{"compound": "transition state of the gas-phase ligand exchange Ni(CH2CHCH2)Cp + SiH(CH3)3 → NiHCp + Si(CH2CHCH2)(CH3)3", "system": "triplet PES", "method": "ωB97X-D3(BJ)", "Ni-C distance (breaking bond) [Å]": 2.13, "Ni-C Mayer bond order (breaking bond)": 1.01, "Si-H distance (breaking bond) [Å]": 1.92, "Si-H Mayer bond order (breaking bond)": 0.33, "Ni-H distance (forming bond) [Å]": 1.57, "Ni-H Mayer bond order (forming bond)": 0.61}